Simulation summary

With DFT (PBEsol), we obtain for MgGeTe₂ (#123) a modulus of rigidity (Hill average) of 36.16 GPa, a VRH Young's modulus of 88.71 GPa, an elastic stiffness constant C11 of 101.2 GPa, an elastic stiffness constant C12 of 46.16 GPa, an elastic stiffness constant C13 of 12.88 GPa and an elastic stiffness constant C33 of 140.4 GPa. With MS0, we obtain for CoAu7Si2 (I4/mmm) (remark: doubtful: it includes the strain energy of another functional's geometry) a formation energy per atom of 0.10 eV per atom. With DFT (r2SCAN), we obtain for Sr₂RuMnO₆ (#87) (remark: not the ground state; doubtful: the run may have ended in a false, metastable or unconverged electronic or spin state) a DOS near EF (about ±0.4 eV) of 0.544 states/eV per atom and an electron spin polarization in an energy window around EF of 19.88 %. With DFT (PBEsol), we obtain for BaCr₂O₅ (#59) (+3% uniaxial strain along [001]) (remark: doubtful: the result may have an error that comes from the set-up or the analysis) a largest single-site spin moment (m_max) of 1.475 μB. Calculations on Co₂Al₃ (#164) with DFT (PBEsol) yield a volume per atom of 13.3 Å^3/atom. With rev-vdW-DF2, we obtain for Hf₄TiSe₈Te₂ (#156) a DOS near EF (about ±0.4 eV) of 0.287 states/eV per atom. Calculations on AlO (Imm2) (-2% biaxial strain in the (010) plane) with hybrid DFT (HSE06) yield a cell length a of 2.894 Å, a cell parameter along the b axis of 8.409 Å, a c-axis length of 4.673 Å, a theoretical density of 2.510 g/cc, a mean nearest-neighbor separation of 1.794 Å and a shortest Al–neighbor distance in the first coordination shell of 1.794 Å. Calculations on Mn2Hf2CSi2 (I4/mmm) with DFT (LDA) yield a calculated band-gap energy of 0.00 eV. With hybrid DFT (HSE06), we obtain for Tl2HgSnS4 (C2) (on the lattice of Cs2HgSnS4) a calculated band-gap energy of 2.58 eV. With DFT (PBEsol), we obtain for FePbGe (#46) (on the lattice of FeSnPb) a magnetic moment per atom of 0.72 μB per atom. With DFT (r2SCAN), we obtain for AuInSn₄ (#119) a DOS near EF (about ±0.2 eV) of 0.533 states/eV per atom. Calculations on Ca2OsBiO6 (R-3) (-1% biaxial strain in the (0001) plane) with HSE12 (remark: doubtful: the result may have an error that comes from the set-up or the analysis) yield a median energy of optical excitations of 7.424 eV. With MS1, we obtain for PtZn₇Cd (#42) a DOS near EF (about ±0.2 eV) of 0.247 states/eV per atom. With hybrid DFT (HSE06), we obtain for infinite-layer CaCuO₂ a volume per atom of 11.7 Å^3/atom. With PET-OMat-S (machine-learned potential), we obtain for antiperovskite Sc₃TlC a formation energy per atom of -0.65 eV per atom. With hybrid DFT (HSE06), we obtain for VPd₆Au₂ (#12) (remark: doubtful: the run may have ended in a false, metastable or unconverged electronic or spin state) a magnetic moment per atom of 0.22 μB per atom. With DFT (r2SCAN), we obtain for GaTaO₄ (#71) a me* of 1.19 m_e. With DFT (PBEsol), we obtain for CdCr2VO6 (R3) (R3 order with 75% unlike pairs) a magnetic moment per atom of 0.70 μB per atom. Calculations on Sc₂MgGeO₅ (#156) with r2SCAN+rVV10 yield a harmonic average of the effective mass of holes over crystal directions of 3.571 m_e and a median energy of optical excitations of 6.938 eV. Calculations on In₂SnSe (#38) with DFT (r2SCAN) yield an E − E(I4̄2d ordering) of 56.98 meV per atom. Calculations on TiSnTaS₆ (#146) (-0.8% biaxial strain in the (0001) plane) with HSE06+D3(BJ) yield a calculated band-gap energy of 0.00 eV. With hybrid DFT (HSE06), we obtain for CaRu₂BPb₂ (#123) a calculated band-gap energy of 0.00 eV. With PBEsol+DMFT, we obtain for CoNi3 (I4/mmm) a largest persistent d-electron local moment in the paramagnet of 1.376 μB, a largest equal-time local magnetic moment of any d shell of 1.784 μB and a quasi-particle mass in units of the bare band mass of 2.895. With DFT (LDA), we obtain for a 2D form of Sn₄Se₃Te (remark: doubtful) a me* of 0.15 m_e.